Calculated properties

According to r2SCAN+rVV10, an Al atom (in C2H6Al; bonded to 2 C, and to 2 S of the surface) of the adsorbed product of the step S-H* + AlMe3 → S-AlMe2* + CH4 on zinc-blende ZnS(110), with one H2S for each top Zn, a third of them split into SH and H (coverage 0.82 per nm²) (remark: the surface is metastable, as it has a lower form; the product may have lower forms) has a bond length Al-C of 1.96 Å, a shortest bond length Al-S (to the surface) of 2.36 Å, a longest bond length Al-S (to the surface) of 2.38 Å and a height above the adsorbate-free surface's top heavy atom of 1.3 Å.